Calculated properties

crystal & case & method & remark & initial-state O 1s core-level shift (CLS) from the mean O binding energy in the defect-free film [eV] & O 1s binding energy shift in the initial-state approximation, relative to the same atom without the defect [eV] \\
\hline
amorphous In-Zn mixed oxide with a molar In-to-Zn ratio of 1:1 & O atom (of a hydroxyl; neighbours Zn at 2.08 Å (which has 4 O), Zn at 2.08 Å (4 O), Zn at 2.23 Å (4 O); H at 0.971 Å; 0.97 Å from the defect) at interstitial H (charge +1; as a hydroxyl; nearest metals Zn at 2.5 Å, Zn at 2.6 Å, Zn at 2.6 Å, Zn at 2.7 Å and Zn at 2.7 Å) & r2SCAN meta-GGA & not checked against measurements; a learned potential made the glass; the structure isn't a minimum in HSE06; includes a lasting rearrangement of the glass; without the cell's charged background, about 0.2 eV higher per unit of positive charge; with the core hole its sign may differ & 1.28 & 1.63 \\
amorphous InGaZnO4 of low density (5.53 g/cm³) & O atom (bonded to 1 In, 1 Ga and 2 Zn; 3.42 Å from the defect) at an O vacancy (charge +2; the missing O was bonded to 1 Ga and 3 Zn; nearest metals Ga at 2.3 Å, Zn at 2.6 Å, Zn at 3.1 Å, Zn at 3.5 Å and Ga at 3.6 Å) & r2SCAN meta-GGA & not checked against measurements; a learned potential made the glass; without the cell's charged background, about 0.2 eV higher per unit of positive charge; with the core hole its sign may differ & 0.71 & 0.39 \\